Simulation summary

compound & symmetry & method & result \\
\hline
Sr$_{2}$AlSn$_{3}$ & Cm & r2SCAN & mean Bader atomic volume of strontium 21.2 Å3; mean Bader atomic volume of aluminum 21.8 Å3; mean Bader atomic volume of tin 37.7 Å3 \\
Ba$_{4}$LaTa$_{10}$O$_{30}$ & Imm2 & r2SCAN & mean Bader atomic volume of barium 23.4 Å3; mean Bader atomic volume of lanthanum 16.8 Å3; mean Bader atomic volume of tantalum 9.1 Å3; mean Bader atomic volume of oxygen 13.9 Å3 \\
TiNb$_{12}$Al$_{3}$ & Pmmm & r2SCAN & mean Bader atomic volume of titanium 12.0 Å3; mean Bader atomic volume of niobium 18.4 Å3; mean Bader atomic volume of aluminum 15.8 Å3 \\
Y4RhAu3 & P4/mmm & r2SCAN & mean Bader atomic volume of yttrium 15.3 Å3; mean Bader atomic volume of rhodium 27.3 Å3; mean Bader atomic volume of gold 29.8 Å3 \\
epsilon-Fe2N & P-31m & r2SCAN & mean Bader atomic volume of iron 10.4 Å3; mean Bader atomic volume of nitrogen 9.4 Å3 \\
SrGa$_{5}$ & I4/mmm & r2SCAN & mean Bader atomic volume of strontium 19.1 Å3; mean Bader atomic volume of gallium 21.4 Å3 \\
α-sodium disilicate & - & r2SCAN & mean Bader atomic volume of sodium 8.8 Å3; mean Bader atomic volume of silicon 2.8 Å3; mean Bader atomic volume of oxygen 19.1 Å3 \\
ordered SrGa$_{0.25}$Al$_{0.75}$ & Pmm2 & r2SCAN & mean Bader atomic volume of strontium 24.2 Å3; mean Bader atomic volume of gallium 44.7 Å3; mean Bader atomic volume of aluminum 41.2 Å3 \\
BiSb$_{3}$Te$_{6}$ & Cm & r²SCAN+rVV10 & mean Bader atomic volume of bismuth 26.9 Å3; mean Bader atomic volume of antimony 25.9 Å3; mean Bader atomic volume of tellurium 38.2 Å3 \\
ordered SrPt$_{2}$Ge$_{0.5}$Si$_{1.5}$ & P$\bar{4}$m2 & r2SCAN & mean Bader atomic volume of strontium 16.8 Å3; mean Bader atomic volume of platinum 24.2 Å3; mean Bader atomic volume of germanium 15.5 Å3; mean Bader atomic volume of silicon 13.6 Å3 \\
Nb2CrPd9 & P4/mmm & r2SCAN & mean Bader atomic volume of niobium 12.7 Å3; mean Bader atomic volume of chromium 11.5 Å3; mean Bader atomic volume of palladium 16.2 Å3 \\
Ca$_{2}$CuAu$_{3}$Al$_{4}$ & P$\bar{4}$m2 & r2SCAN & mean Bader atomic volume of calcium 14.1 Å3; mean Bader atomic volume of copper 21.0 Å3; mean Bader atomic volume of gold 35.6 Å3; mean Bader atomic volume of aluminum 9.9 Å3 \\
Ti$_{5}$Fe$_{4}$Al & P4/mmm & r2SCAN & mean Bader atomic volume of titanium 10.5 Å3; mean Bader atomic volume of iron 17.1 Å3; mean Bader atomic volume of aluminum 18.7 Å3 \\
Y$_{2}$Mn$_{3}$Si$_{5}$ & Cm & r2SCAN & mean Bader atomic volume of yttrium 14.4 Å3; mean Bader atomic volume of manganese 13.3 Å3; mean Bader atomic volume of silicon 17.7 Å3 \\
Ac(HSO$_{4}$)$_{3}$ & P6$_{3}$ & r2SCAN & mean Bader atomic volume of actinium 20.8 Å3; mean Bader atomic volume of hydrogen 2.0 Å3; mean Bader atomic volume of sulfur 3.6 Å3; mean Bader atomic volume of oxygen 16.6 Å3 \\
TlCrH$_{2}$Cl$_{8}$ & P$\bar{1}$ & r²SCAN+U+rVV10 & mean Bader atomic volume of thallium 17.9 Å3; mean Bader atomic volume of chromium 9.1 Å3; mean Bader atomic volume of hydrogen 2.6 Å3; mean Bader atomic volume of chlorine 29.5 Å3 \\